| Compound | Space group | Method | Bulk modulus B$_0$ [GPa] |
|---|---|---|---|
| MoCo4Ga3 | P4/mmm | PET-OMat-S (machine-learned potential) | 190 |